Computed values

r²SCAN run on Hf3 In1 Sc5 (Imm2, No. 44) finished: average distance d_avg from Hf to the 12 nearest atoms = 3.196 Å